According to LDA on r2SCAN+rVV10 geometries, Mg in place of Li at the 180° domain wall on (11-20) in R3c LiNbO3 (the Y wall, charge +1, defect at (0.25, 0.25, 0.25) of the non-polar parent's rhombohedral cell, one defect per 82 Å² of wall) (remark: not checked against measurements; uncorrected for its images' field, which can attract the wall) has a trapping energy of the defect at the domain wall, positive if attractive of -0.003 eV and a magnitude of the defect energy difference between the two domains of 0.006 eV.
At the HSE06 on r2SCAN+rVV10 geometries level, Al in place of Hf at the head-to-tail 90° domain wall on (011) in polar orthorhombic (Pca21) Hf0.5Zr0.5O2 (a twin that exchanges b and c, by the operation (a,c,b), cations ordered in planes that alternate along a, charge -1, defect at (0, 0, 0) of the non-polar parent's cell, one defect per 75 Å² of wall) (remark: not checked against measurements; the periodic cell distorts the wall's potential step; the wall slides freely from some places; uncorrected for its images' field, which can attract the wall) shows a trapping energy of the defect at the domain wall, positive if attractive of 0.239 eV.
At the LDA on r2SCAN+rVV10 geometries level, La dopant on the Zn sublattice at the (21-30)-plane 180° domain wall in wurtzite ZnO (kinked IDB*, kink spacing 2½ cells, migrating by kink motion, charge state +1, one defect per 89 Å² of wall) (remark: not checked against measurements; uncorrected for its images' field, which can attract the wall) shows a trapping energy of the defect at the domain wall, positive if attractive of 0.121 eV and a magnitude of the defect energy difference between the two domains of 0.000 eV.
According to r2SCAN on r2SCAN+rVV10 geometries, a vacancy of Al paired with O in place of N at the 180° domain wall on (10-10) in wurtzite AlN (the zigzag inversion boundary IDB*, charge -2, defect at (0.333, 0.667, 0) and (0.333, 0.667, -0.5) of the non-polar parent's cell, one defect per 93 Å² of wall) (remark: not checked against measurements; the defect partly reverses its neighbours; uncorrected for its images' field, which can attract the wall) has a trapping energy of the defect at the domain wall, positive if attractive of 0.139 eV and a magnitude of the defect energy difference between the two domains of 0.847 eV.
At the LDA on r2SCAN+rVV10 geometries level, Y in place of Hf paired with a vacancy of O at the 180° domain wall on (010) in polar orthorhombic (Pca21) Hf0.5Zr0.5O2 (with the tetragonal pattern reversed and the polar layers in register, which is locally Pbca, cations ordered in planes that alternate along c, charge +1, defect at (0, 0, 0) and (0.25, -0.25, -0.25) of the non-polar parent's cell, 3-fold O site, one defect per 53 Å² of wall) (remark: not checked against measurements; the defect partly reverses its neighbours; the defect changes its form as the wall passes; a layer can be half reversed, so the wall's places are only nominal; the defect's form is only metastable; uncorrected for its images' field, which can attract the wall) shows a trapping energy of the defect at the domain wall, positive if attractive of -0.051 eV.
At the r2SCAN on r2SCAN+rVV10 geometries level, As dopant on the N sublattice at the (11-20)-plane 180° domain wall in wurtzite AlN (armchair inversion domain boundary, charge state 0, one defect per 107 Å² of wall area) (remark: not checked against measurements) shows a trapping energy of the defect at the domain wall, positive if attractive of 0.034 eV and a magnitude of the defect energy difference between the two domains of 0.000 eV.
At the PBEsol on r2SCAN+rVV10 geometries level, La in place of Hf paired with a vacancy of O at the head-to-tail 90° domain wall on (011) in polar orthorhombic (Pca21) HfO2 (a twin that exchanges b and c, by the operation (a,c,b), charge +1, defect at (0.5, 0, 0.5) and (0.25, -0.25, 0.75) of the non-polar parent's cell, 3-fold O site, one defect per 74 Å² of wall) (remark: not checked against measurements; the periodic cell distorts the wall's potential step; the wall slides freely from some places; uncorrected for its images' field, which can attract the wall) shows a trapping energy of the defect at the domain wall, positive if attractive of 0.838 eV.
According to PBEsol on r2SCAN+rVV10 geometries, a vacancy of O at the 180° domain wall on (11-20) in R3c LiNbO3 (the Y wall, charge +2, defect at (0.875, 0.25, 0.625) of the non-polar parent's rhombohedral cell, one defect per 82 Å² of wall) (remark: not checked against measurements; uncorrected for its images' field, which can attract the wall) has a trapping energy of the defect at the domain wall, positive if attractive of 0.112 eV and a magnitude of the defect energy difference between the two domains of 0.001 eV.
At the r2SCAN+rVV10 level, Zr dopant on the Al sublattice at the (10-10)-plane 180° domain wall in wurtzite AlN (zigzag inversion domain boundary (IDB*), charge state q = +1, one defect per 93 Å² of wall) (remark: not checked against measurements; uncorrected for its images' field, which can attract the wall) shows a trapping energy of the defect at the domain wall, positive if attractive of 0.016 eV and a magnitude of the defect energy difference between the two domains of 0.000 eV.
According to r2SCAN on r2SCAN+rVV10 geometries, Ca in place of Pb at the 180° domain wall on (100) in tetragonal PbTiO3 (with a and b clamped to SrTiO3, charge 0, defect at (0, 0, 0) of the non-polar parent's cell, one defect per 65 Å² of wall) (remark: not checked against measurements) has a trapping energy of the defect at the domain wall, positive if attractive of -0.002 eV and a magnitude of the defect energy difference between the two domains of 0.001 eV.
According to HSE06 on r2SCAN+rVV10 geometries, substitutional aluminum at the Hf site in the 180° polarization domain wall lying on (010) in Pca2_1 HfO2 (with the tetragonal pattern reversed and the polar layers in register, which is locally Pbca, at +1% biaxial strain across the polar axis, charge -1, defect at (0, 0, 0) of the non-polar parent's cell, one defect per 53 Å² of wall) (remark: not checked against measurements; uncorrected for its images' field, which can attract the wall) has a trapping energy of the defect at the domain wall, positive if attractive of 0.001 eV and a magnitude of the defect energy difference between the two domains of 0.001 eV.
According to r2SCAN+rVV10, magnesium replacing aluminum paired with oxygen replacing nitrogen at the 180-degree domain wall on (21-30) in wurtzite AlN (stepped IDB* (a kink each 2½ cells), propagating through movement of those kinks, net defect charge 0, defect coordinates (0.333, 0.667, 0) and (0.333, 0.667, -0.5) referred to the cell of the nonpolar parent phase, one defect in each 82 Å² of wall) (remark: not checked against measurements) has a trapping energy of the defect at the domain wall, positive if attractive of 0.081 eV and a magnitude of the defect energy difference between the two domains of 0.513 eV.